With GGA-PBEsol, we obtain for PbBiTh$_4$N$_4$ [P4/mmm] a magnetization M of 0.00 μ_B/atom.
Calculations on SbCl$_3$·H$_2$O [P2$_1$/m] with r2SCAN+D4 yield a magnetization M of 0.00 μ_B/atom.
Calculations on ScCrFeSi2 [P4/nmm] with r²SCAN yield a magnetization M of 0.00 μ_B/atom.
Calculations on ZrCu$_2$Be$_2$Al [Cmmm] with r²SCAN yield a magnetization M of 0.00 μ_B/atom.
With r2SCAN+U, we obtain for Ag$_2$CuMnO$_4$ [P2/m] a magnetization M of 0.25 μ_B/atom.
With HSE, we obtain for Li$_{15}$Lu$_{16}$AuO$_{32}$ [P1] a magnetization M of 0.00 μ_B/atom.
Calculations on Li$_7$Al$_{12}$ [F$\bar{4}$3m] with r²SCAN yield a magnetization M of 0.04 μ_B/atom.
With HSE, we obtain for NaLuO2 [R3m] a magnetization M of 0.00 μ_B/atom.
With r²SCAN, we obtain for Cs2TiGa2As4 [P42/mcm] a magnetization M of 0.00 μ_B/atom.
Calculations on Cs2MgSiSe4 [I-42m] with r2SCAN+rVV10 yield a magnetization M of 0.00 μ_B/atom.
Calculations on Cs$_6$NaSbTe [P$\bar{6}$] with r²SCAN yield a magnetization M of 0.00 μ_B/atom.
With r²SCAN, we obtain for NaLiSiO$_3$ [Cc] a magnetization M of 0.00 μ_B/atom.
With r2SCAN+U, we obtain for KMn$_4$O$_8$ [C2/m] (remark: the magnetic order is undecided) a magnetization M of 0.38 μ_B/atom.
Calculations on PbCrO$_4$ [I4$_1$/amd] with GGA-PBE yield a magnetization M of 0.00 μ_B/atom.
With GGA-PBE, we obtain for TiGeO$_3$ [C2/m] a magnetization M of 0.00 μ_B/atom.
With r2SCAN+rVV10, we obtain for Nd$_2$(OH)$_6$·3H$_2$O [Pmn2$_1$] (remark: 4f moments left out) a magnetization M of 0.00 μ_B/atom.
With r²SCAN, we obtain for ReP4 [Pbca] a magnetization M of 0.00 μ_B/atom.
Calculations on RbOsF$_6$ [R$\bar{3}$] with r²SCAN yield a magnetization M of 0.00 μ_B/atom.
Calculations on Th$_4$BC$_3$ [Pm$\bar{3}$m] with r²SCAN yield a magnetization M of 0.00 μ_B/atom.
Calculations on TlCd$_2$Se$_3$ [P1] with r2SCAN+rVV10 yield a magnetization M of 0.00 μ_B/atom.
With GGA-PBE, we obtain for La3Sn [Pm-3m] a magnetization M of 0.00 μ_B/atom.
Calculations on Sr$_2$RhNbO$_6$ [P2$_1$/m] with r²SCAN yield a magnetization M of 0.00 μ_B/atom.
Calculations on CaFe$_2$Si$_2$ [I4/mmm] with GGA-PBE yield a magnetization M of 0.32 μ_B/atom.
With r2SCAN+rVV10, we obtain for orthorhombic YNiO$_3$ a magnetization M of 0.20 μ_B/atom.